- Sr₄GeSeCl₂ [P2/m, #10]: PBE0 theoretical band-gap energy 1.1 eV
- nickel tantalum germanide NiTa₂Ge₂ [C2/m, #12]: SevenNet-l3i5 (machine-learned potential) lowest ω_opt(Γ) (< 0 if imaginary) 49.71 1/cm
- titanium palladium gallium antimonide Ti₂Pd₂GaSb [Ama2, #40]: GGA-PBEsol (remark: doubtful: it relaxed to a cell whose proportions differ from the given one's by over 8%) theoretical band-gap energy 0.6 eV
- Mg2Zn2SSe3 [R3m]: optB88-vdW effective mass of electrons 0.16 m_0
- Ti₂IrPtNi₂Ga₂ [P4̄m2, #115]: BLYP (remark: doubtful: it includes the strain energy of another functional's geometry) E_form -0.6 eV/atom
- cesium thallium rhodium chloride Cs₂TlRhCl₆ [Fm3̄m, #225]: LDA arithmetic mean of the Voigt and Reuss shear moduli 13.82 GPa, Hill Young's modulus EH 36.28 GPa, elastic stiffness constant C11 72.59 GPa, elastic stiffness constant C12 12.13 GPa, elastic stiffness constant C44 7.67 GPa
- Fe₅CoGa₂ intermetallic [Pbam, #55]: r²SCAN magnetic moment 1.8 μ_B/atom
- Hf₄TaSe₅Te₅ [P3m1, #156]: PET-OMat-S (machine-learned potential) (remark: doubtful: it includes the strain energy of another functional's geometry) E_form -1.0 eV/atom
- ordered Sr₆AgIn₀.₅Ga₀.₅ [Cmmm, #65]: optB88-vdW average DOS within approximately ±0.4 eV of the Fermi level 0.905 states/eV per atom
- Ga₂ScB₃N₆ [P6̄2m, #189]: r²SCAN+D3(BJ) effective mass of electrons 0.39 m_0
- cesium indium bismuth hydride CsInBiH [P3m1, #156], ε_biax = +2% in the (0001) plane: HSE reflectivity at 589 nm 26.18 %, refractive index at 589 nm 2.982, k at 589 nm 0.550, refractive index at 193 nm 1.253, k at 193 nm 1.632
- Mn₃Al₃SiGe₂ [Aem2, #39]: HSE E_form 0.3 eV/atom
- Cu₄Sn intermetallic [R3̄m, #166]: LDA volume 14 Å3/atom
- vanadium germanide V₈Ge [I4/mmm, #139]: r²SCAN average DOS within approximately ±0.2 eV of the Fermi level 1.218 states/eV per atom
- Lu₂NiIrAl₄ intermetallic [Amm2, #38], ε_biax = +1.5% in the (010) plane: r²SCAN volume 18 Å3/atom
- Tl₂AsBi [I4̄2d, #122], ε_biax = +2.4% in the (110) plane: GGA-PBEsol volume 36 Å3/atom
- Rb2SrSn2Te4 [C2/m]: HSE ρ_calc 4.710 g cm⁻³, mean nearest-neighbor separation 3.116 Å, cell parameter a 18.94 Å, unit-cell parameter b 4.494 Å, c 9.425 Å, angle β between the conventional lattice vectors a and c 117.8 degrees
- NbPt₂S₄Se₂ [C2/m, #12], at 6 GPa: LDA average DOS within approximately ±0.2 eV of the Fermi level 0.488 states/eV per atom
- barium zinc germanide Ba₃Zn₄Ge₂ [C2/m, #12]: r²SCAN average DOS within approximately ±0.2 eV of the Fermi level 0.568 states/eV per atom
- WMoSe4 [Amm2]: mBEEF (remark: doubtful: it includes the strain energy of another functional's geometry) relative energy vs. the P6̄m2 ordering with 0% heteroatomic pairs -2.018 meV atom⁻¹
- Hf₃Zr₃S₂Se₁₀ [Cm, #8]: r²SCAN+D3(BJ) volume 25 Å3/atom
- YTiTa2O8 [P2]: r²SCAN ρ_calc 7.160 g cm⁻³, mean nearest-neighbor separation 1.965 Å, cell parameter a 4.910 Å, unit-cell parameter b 5.700 Å, c 5.196 Å, angle β between the conventional lattice vectors a and c 91.77 degrees
- nickel boride Ni₃B₂ [Immm, #71]: HSE average DOS within approximately ±0.2 eV of the Fermi level 0.210 states/eV per atom
- PZO (PbZrO₃) [P2₁/m, #11], ε_[010] = -2.4%, uniaxial: GGA-PBEsol (remark: doubtful) mh* (harmonic average over directions) 2.137 m_0